DFT results

## AlF2 adspecies on the Al termination of Al3Ti(110)
rev-vdW-DF2 results
q_Bader(ads): -0.67 e
work function shift on adsorption at 1 adsorbate per 1.4 nm²: 0.41 eV
highest harmonic wavenumber of the adsorbate: 783 cm⁻¹

## CH3 on θ = 0.25 ML O (hcp hollows, 2×2) on Ru(0001), not dissociated, surface concentration 0.99E14 cm-2
r2SCAN+rVV10 results
total Bader charge summed over the adsorbate atoms, net of nuclear charge: -0.24 e
change in work function on adsorption (ΔΦ): -0.35 eV
absolute Hirshfeld spin moment of the adsorbate: 0.00 Bohr magnetons

## CH3CH(CH3)NC(CH3)O adsorbed on Co(0001)
rev-vdW-DF2 results
q_Bader(ads): -0.58 e
work function shift on adsorption at 1 adsorbate per 0.85 nm²: -1.53 eV
highest harmonic wavenumber of the adsorbate: 3058 cm⁻¹

## atomic F adsorbed on α-cristobalite SiO2(101) with 4.9 OCH3 per nm², coverage of 0.61 nm⁻²
r2SCAN+rVV10 results
remark: distant slab atoms move, so it may depend on the cell's size; at best metastable, as a reacted form is lower in r2SCAN+rVV10
total Bader charge summed over the adsorbate atoms, net of nuclear charge: -0.85 e
shift in the local vacuum level above the surface upon adsorption: -0.05 eV
absolute Hirshfeld spin moment of the adsorbate: 0.03 Bohr magnetons

## CH3C(CH)NH2 adsorbed on the Al/Ni-terminated NiAl(110) surface
rev-vdW-DF2 results
q_Bader(ads): -1.00 e
work function shift on adsorption at 1 adsorbate per 0.94 nm²: -1.07 eV
highest harmonic wavenumber of the adsorbate: 3343 cm⁻¹

## atomic Cl adsorbed on diamond(111), with one H on each top C atom, coverage of 1.14 nm⁻²
r2SCAN+rVV10 results
remark: the gap nearly closes, so it's sensitive to the cell and method
total Bader charge summed over the adsorbate atoms, net of nuclear charge: -0.54 e
shift in the local vacuum level above the surface upon adsorption: 2.25 eV
absolute Hirshfeld spin moment of the adsorbate: 0.37 Bohr magnetons

## HfF4/H/Si0.5Ge0.5(100)-(2×1) with 1 ML H, i.e. one H per surface dimer atom, not dissociated, surface concentration 0.82E14 cm-2
r2SCAN+rVV10 results
remark: one random arrangement of the alloy
total Bader charge summed over the adsorbate atoms, net of nuclear charge: -0.10 e
shift in the local vacuum level above the surface upon adsorption: 0.47 eV

## CH2C(O)CC(CH)O adsorbed on the Ir(211) surface
rev-vdW-DF2 results
q_Bader(ads): -0.83 e
work function shift on adsorption at 1 adsorbate per 1.09 nm²: 0.23 eV
highest harmonic wavenumber of the adsorbate: 3072 cm⁻¹

## MoF adsorbed on the Mo(111) surface
rev-vdW-DF2 results
q_Bader(ads): -0.50 e
work function shift on adsorption at 1 adsorbate per 1.2 nm²: 0.19 eV
highest harmonic wavenumber of the adsorbate: 433 cm⁻¹

## Al(CH2CHCH2)I adsorbed on Al/Co-terminated CoAl(110)
rev-vdW-DF2 results
q_Bader(ads): 0.07 e
work function shift on adsorption at 1 adsorbate per 0.91 nm²: -0.70 eV
highest harmonic wavenumber of the adsorbate: 2997 cm⁻¹

## CH3O adsorbed on the NiSi (010) facet terminated by nickel and silicon (b axis shortest, c axis longest)
rev-vdW-DF2 results
q_Bader(ads): -0.82 e
work function shift on adsorption at 1 adsorbate per 1.16 nm²: -0.31 eV
highest harmonic wavenumber of the adsorbate: 3022 cm⁻¹

## NH3 adsorbed on hydroxylated rutile SnO2(110), with 4.7 terminal OH and 4.7 bridging OH per nm², coverage 0.78 per nm², intact
r2SCAN+rVV10 results
remark: at best metastable, as a reacted form is lower in r2SCAN+rVV10
total Bader charge summed over the adsorbate atoms, net of nuclear charge: 0.06 e
shift in the local vacuum level above the surface upon adsorption: -0.28 eV